Calculated properties

Calculations on a Li dopant on a Si site in 4H-silicon carbide (P63mc) (4H polytype, quasi-cubic (k) Si site, neutral, 3 unpaired electrons, 1e20 defects/cm³) with PBEsol (partly with r2SCAN force constants) + T-matrix and Boltzmann transport (remark: the same calculation in r2SCAN missed its lab check; leaves out scattering by the defect's spin or reorientation; the change in the bonds probably reaches beyond the atoms calculated; from a small supercell, whose images affect the defect strongly) yield a lattice thermal conductivity at 300 K (perpendicular to c) of 186 W/(m K) and a lattice thermal conductivity at 300 K (along c) of 164 W/(m K).